DFT results

transition-state theory on r²SCAN+rVV10 (no better than guessing on published processes) gives the initial uptake of HfCl4 after the inhibitor aniline (100 Pa; a full layer wherever it stays) on bare Mo(110) vs. a-SiO2 (4.1 OH/nm²) (precursor partial pressure 10 Pa) (remark: this method missed its lab check on sticking probabilities; first steps on ideal surfaces, not a film's selectivity; one patch of a glass that a learned potential made; the limits are for a further step that takes 1 s or no time; the slab has a lower form; this approach missed its lab check on selectivity; uptake on Mo(110) may be too high) a lower bound on the base-10 logarithm of the uptake rate on Mo(110) relative to SiO2 at 150 °C of -12.6, a lower bound on the base-10 logarithm of the uptake rate on Mo(110) relative to SiO2 at 250 °C of -13.5, a lower bound on the base-10 logarithm of the uptake rate on Mo(110) relative to SiO2 at 350 °C of -14.0, an upper limit of the log10 uptake-rate ratio Mo(110)/SiO2 at 150 °C of -10.3, an upper limit of the log10 uptake-rate ratio Mo(110)/SiO2 at 250 °C of -9.1 and an upper limit of the log10 uptake-rate ratio Mo(110)/SiO2 at 350 °C of -8.2.